Hf₂Ti₂Cr₃N₇ (R3m), at 3 GPa by MACE-MPA-0 (machine-learned potential) -> volume 9.5 Å³ per atom
Y₂GaAlN₄ (C2/m), -0.5% uniaxial strain along [010] by PBEsol (remark: doubtful) -> electron effective mass 0.36 electron masses